Simulation summary

PBEsol+D3(BJ) predicts that the (11-20) surface of Ga3AlAs3Sb (R3m) (10.2 Å film) has an E_vac − E_CBM of 4.15 eV. HSE06 gives a (11-20) slab of ordered Hg0.25Zn0.75S (P3m1, no. 156) (7.7-Å-thick slab) a ⟨dNN⟩ of 2.313 Å, an extent of the slab's atomic coordinates along the surface normal of 6.765 Å and a minimum interatomic distance of 2.253 Å. HISS predicts that a (10-10) slab of HfPdNiAl (P-3m1, no. 164) (10.8-Å-thick slab) has a workfunction of 3.84 eV. r²SCAN predicts that HoFe3C2 (P6/mmm, no. 191) (remark: doubtful) has a V/N of 10.3 A^3/atom. r²SCAN predicts that a (001) slab of ZnWO4 (P21/c, no. 14) (5.1-Å-thick slab) has an E_vac − E_CBM of 4.38 eV. vdW-DF2 gives a (11-20) slab of CuAlF6 (R-3, no. 148) (4.8-Å-thick slab) a magnetic moment per atom of 0.00 μB per atom. PBEsol gives the (110) surface of Mg2Zn3Al2 (C2/m) (11.1 Å film) a surface energy σ of 0.98 J/m². PBEsol+SOC gives a (0001) slab of hexagonal U2N3 (11.3-Å-thick slab) a surface energy σ of 1.32 J/m². SevenNet-0 (machine-learned potential) predicts that La5P4S (I4/mmm, no. 139) has a lowest zone-centre optic mode frequency (negative when imaginary) of 44.00 cm-1. r²SCAN+rVV10 predicts that a neutral Cu vacancy in PdCu (R-3m) (32-atom cell, Pd-rich) has a formation energy E_f of 1.16 eV. r²SCAN predicts that the (100) surface of SrRuSi3 (I4mm) (6.3 Å film) has a workfunction of 3.67 eV. optB86b-vdW gives a sheet of La2PbI2 (P-3m1, no. 164) (3-layer) an E_vac − E_CBM of 4.26 eV. PBEsol predicts that a (100) slab of Rb3NiO2 (P42/mnm, no. 136) (12.5-Å-thick slab) has a magnetic moment per atom of 0.17 μB per atom. rMS-RPBEl gives a neutral Si vacancy (site 2 of 2) in SnSi2Ge3 (P-4m2) (24-atom cell, from the pure elements) (remark: doubtful: it includes the strain energy of another functional's geometry) a formation energy E_f of 1.44 eV. r²SCAN+rVV10 predicts that a (110) slab of ScZrRuCo (F-43m, no. 216) (8.9-Å-thick slab) has a DOS within ~0.2 eV of EF of 0.807 states/eV per atom. vdW-DF-C09 predicts that the point defect Hf_{i}⁰ in Hf2Se3 (P-31c, no. 163) (40 atoms/cell) has a DOS within ~0.4 eV of EF of 0.509 states/eV per atom. r²SCAN predicts that a (110) slab of DyHg (Pm-3m, no. 221) (7.8-Å-thick slab) has a workfunction of 3.40 eV. r²SCAN+rVV10 predicts that a (110) slab of thortveitite-type Mn2As2O7 (15.7-Å-thick slab) (remark: not the ground state; doubtful: the result may have an error that comes from the set-up or the analysis) has a largest on-site spin moment of 4.409 μ_B. r²SCAN predicts that a (110) slab of MgZrPdCu (F-43m, no. 216) (9.1-Å-thick slab) has a surface energy σ of 1.48 J/m². r²SCAN gives ordered In0.6Ga0.4P0.2Sb0.8 (R3m, no. 160) a DOS within ~0.2 eV of EF of 0.067 states/eV per atom. HISS predicts that a (11-20) slab of CaPb2Te3 (P-3m1, no. 164) (11.3-Å-thick slab) has a calculated band gap of 1.39 eV. PET-OMat-S (machine-learned potential) gives ordered LaPt4CuAl1.5Ga0.5 (Pm, no. 6) an isotropic aggregate VS of 1.768 km s⁻¹ and a Debye temperature ΘD from the average sound velocity of 227.6 K. r²SCANh predicts that the point defect S_{O} in Ba2OsBiO6 (R-3, no. 148) (1/18 substitution) (remark: not the ground state) has a calculated largest energy gap near the Fermi level of 1.816 eV, a calculated ε(lowest unoccupied) − ε(highest occupied) of 1.816 eV, a net spin magnetization integrated over the cell of 9 μ_B and a largest on-site spin moment of 1.644 μ_B. r²SCAN+SOC gives a (100) slab of Y3GeTe2 (Immm, no. 71) (8.4-Å-thick slab) (remark: doubtful: it includes the strain energy of another functional's geometry) a surface energy σ of 1.08 J/m².